compound, symmetry, case, theory, remark, result
Ag1 Ga2 Rh2(100) surface, No. 127, 3.5 Å slab, DFT (r2SCAN), -, specific surface energy 1.63 J m-2
Hf2 S5 Ta1 Te1, No. 8, "sheet, layer number N = 1", r²SCAN+D3(BJ)+SOC, doubtful, work function Φ 4.84 eV